First-principles data

r²SCAN predicts that monoclinic LaIrGa2 (space group P2_1/m) has a zz component of the Ir electric-field-gradient tensor in its principal axis system of 21.9 ×10²¹ V/m² and an asymmetry parameter of the electric field gradient at Ir of 0.60.
r2SCAN + SOC gives beta-gallium(II) sulfide an intrinsic Seebeck coefficient at 900 K with DOS scattering of 586 uV/K.
r²SCAN predicts that monoclinic W2PdPt8 (space group C2/m) has an asymmetry parameter of the electric field gradient at W of 0.35.
r²SCAN predicts that rhombohedral SrAu6Ga (space group R-3m) has an Au NQCC (absolute value) of 213 MHz and a highest-frequency Au NQR line of 111 MHz.
r²SCAN predicts that a neutral Pt vacancy in L11 PtCu (space group R-3m) (Pt-rich) (remark: ends as Cu on Pt's site beside a vacancy of Cu) has a ΔM_net of 0.0 Bohr magnetons.
r2SCAN + SOC gives Ta2MoCo (space group P4/mmm) an orbital moment μL of Mo for spins parallel to the a axis of -0.008 Bohr magnetons.
r2SCAN + SOC predicts that MgFeRh2C (space group P4/mmm) has a Fe orbital moment for magnetization along the c axis of 0.074 Bohr magnetons and an orbital moment μL of Fe for spins parallel to the a axis of 0.024 Bohr magnetons.
r²SCAN predicts that Ti2VFe (space group P4/mmm) has a mean V spin magnetic moment including the spin polarization it induces of 2.5 Bohr magnetons and a mean Fe spin magnetic moment including the spin polarization it induces of 0.35 Bohr magnetons.
r²SCAN gives the Mössbauer hyperfine parameters of 197Au in tetragonal HfAu4Zn3 (space group P4/mmm) a gold quadrupole splitting Δ of -0.40 mm/s, a zz component of the Au electric-field-gradient tensor in its principal axis system of -3.32 ×10²¹ V/m² and an asymmetry parameter of the electric field gradient at Au of 0.88.
HSE06 + SOC predicts that Ba2BiAlO6 (space group Fm-3m) has an intrinsic Seebeck coefficient at 900 K with DOS scattering of -621 uV/K.
r²SCAN predicts that tetragonal Ta5NbIr2 (space group P-4m2) has a zz component of the Ir electric-field-gradient tensor in its principal axis system of 2.09 ×10²¹ V/m² and an asymmetry parameter of the electric field gradient at Ir of 0.73.
HSE06 + SOC predicts that trigonal Ba3Te2Se (space group P-3m1) has a ni at 900 K of 2e+14 cm⁻³.